{"compound": "Pd12In3Bi", "space_group": "P4/mmm", "method": "r2SCAN meta-GGA", "mean interband ε2 from 800 to 2500 nm": 39}
{"compound": "CuPdY", "space_group": "Cmcm", "method": "r2SCAN meta-GGA", "unscreened plasma energy of free electrons [eV]": 4.08, "least unscreened plasma energy over polarisations [eV]": 3.20, "lowest plasmon [eV]": 9.26, "plasmonic quality −ε1/ε2 at 633 nm": 0.40, "sunlight absorbed by an opaque piece [%]": 39, "daylight through a 10 nm film [%]": 36}